{"compound": "amorphous InGaZnO₄ generated with a cooling rate of 270 K/ps", "system": "O atom (bonded to 2 In and 2 Zn; 3.71 Å from the defect) at interstitial H (charge -1; as a hydroxyl; nearest metals Ga at 2.4 Å, In at 2.5 Å, Zn at 2.6 Å, In at 2.7 Å and Zn at 2.7 Å)", "method": "r²SCAN", "remark": "not checked against measurements; a learned potential made the glass; it may ionize in a larger cell; metals trap two of the electrons, and in HSE06 such forms are almost never as stable as charge +1; includes a lasting rearrangement of the glass; without the cell's charged background, about 0.2 eV higher per unit of positive charge; with the core hole its sign may differ", "initial-state O 1s binding-energy shift (relative to its element's mean in the defect-free film) [eV]": -0.13, "initial-state O 1s binding-energy shift (relative to the same atom without the defect) [eV]": 0.06}